hydrolysis of the Si-Si bond in SiH$_{2}$(OH)-Si(OH)$_{3}$ (a cluster model of silicon) in aqueous solution, microsolvated by 3 additional waters, in pure water, associative channel by PBE0-D3(BJ)/SMD//B3LYP-D4 (remark: this method missed its lab check) => relative Gibbs energy of the post-reaction complex (25 °C, separated reactants as zero) -100.6 kJ/mol
aqueous cleavage of the Si-F bond of Si(OSiH3)2(OH)-F (a cluster model of fluorinated SiO2) by water, microsolvated by 3 additional waters, in pure water, associative channel by PBE0-D3(BJ)/SMD//B3LYP-D4 (remark: this method missed its lab check) => relative Gibbs energy of the post-reaction complex (25 °C, separated reactants as zero) 22.0 kJ/mol
the aqueous cleavage of the Si-O bond of SiF3-OSi(CH3)3 (a cluster model of a silylated oxide or low-k film) by HF, 3 further explicit waters, etchant at 1 mol/L, associative path by r²SCAN-D4/SMD//B3LYP-D4 (remark: this method missed its lab check) => relative Gibbs energy of the post-reaction complex (25 °C, separated reactants as zero) 11.5 kJ/mol
hydrolytic Si–O cleavage facilitated by aqueous F⁻ in a Si(OSiH$_{3}$)$_{2}$F-OSiH$_{3}$ cluster representing SiO$_{2}$, 3 additional explicit H₂O, etchant at 1 mol L⁻¹, associative reaction path by ωB97M-V/SMD//B3LYP-D4 (remark: this method missed its lab check) => relative Gibbs energy of the post-reaction complex (25 °C, separated reactants as zero) 26.1 kJ/mol
the aqueous cleavage of the Si-N bond of Si(OH)3-N(SiH3)2 (a cluster model of silicon nitride) by HF2⁻, 3 further explicit waters, etchant at 1 mol/L, associative path by LC-ωPBE-D3(BJ)/SMD//B3LYP-D4 (remark: this method missed its lab check) => relative Gibbs energy of the post-reaction complex (25 °C, separated reactants as zero) -19.4 kJ/mol
the aqueous cleavage of the Si-H bond of Si(GeH3)(OH)2-H (a cluster model of SiGe) by F⁻, 3 further explicit waters, etchant at 1 mol/L, associative path by DLPNO-CCSD(T)/CBS//B3LYP-D4 plus ωB97M-V/SMD solvation (remark: this method missed its lab check) => relative Gibbs energy of the post-reaction complex (25 °C, separated reactants as zero) -65.1 kJ/mol
aqueous cleavage of the Si-N bond of Si(OPO(OH)2)(OH)2-NHSiH3 (a cluster model of nitride in phosphoric acid) by HF2⁻, 3 additional explicit H₂O, etchant at 1 mol L⁻¹, associative reaction path by r²SCAN-D4/SMD//B3LYP-D4 (remark: this method missed its lab check) => relative Gibbs energy of the post-reaction complex (25 °C, separated reactants as zero) -90.9 kJ/mol
H$_{3}$PO$_{4}$-mediated Si–N bond cleavage in the Si(NH$_{2}$)$_{3}$-NHSi(NH$_{2}$)$_{3}$ cluster model of SiN_x in water, 3 additional explicit H₂O, etchant at 1 mol L⁻¹, associative reaction path by ωB97M-V/SMD//B3LYP-D4 (remark: this method missed its lab check) => relative Gibbs energy of the post-reaction complex (25 °C, separated reactants as zero) -105.7 kJ/mol
the aqueous cleavage of the Si-N bond of SiF2-NH in the ring SiF2NH(SiH2NH)2 (a cluster model of silicon nitride) by acid hydrolysis with H3O⁺, 3 further explicit waters, etchant at 1 mol/L, associative path by PBE0-D3(BJ)/SMD//B3LYP-D4 (remark: this method missed its lab check) => relative Gibbs energy of the post-reaction complex (25 °C, separated reactants as zero) -50.8 kJ/mol
Si–C bond cleavage in Si(NH$_{2}$)$_{3}$-CH$_{2}$SiH$_{3}$ (a cluster model of SiCN) by HF in aqueous solution, 3 additional explicit H₂O, etchant at 1 mol L⁻¹, associative reaction path by LC-ωPBE-D3(BJ)/SMD//B3LYP-D4 (remark: this method missed its lab check) => relative Gibbs energy of the post-reaction complex (25 °C, separated reactants as zero) -127.1 kJ/mol
In–As bond cleavage in InCl$_{2}$(H$_{2}$O)-AsH$_{2}$ (a cluster model of InAs) by H$_{3}$PO$_{4}$ in aqueous solution, 3 added explicit waters, c(etchant) = 1 mol/L, via initial addition of the new group to the metal by r²SCAN-D4/SMD//B3LYP-D4 (remark: this method missed its lab check; includes the metal's uptake of water; the metal may hold too few waters) => relative Gibbs energy of the post-reaction complex (25 °C, separated reactants as zero) 24.1 kJ/mol
HF$_{2}$⁻-mediated Si–N bond breaking in the Si(NH$_{2}$)$_{2}$F-NHSiH$_{3}$ cluster model of silicon nitride in water, no further explicit waters, etchant at 1 mol/L, associative path by LC-ωPBE-D3(BJ)/SMD//B3LYP-D4 (remark: this method missed its lab check; with so few waters the separated reactants lie too high, so the etchant seems too reactive) => relative Gibbs energy of the post-reaction complex (25 °C, separated reactants as zero) -35.6 kJ/mol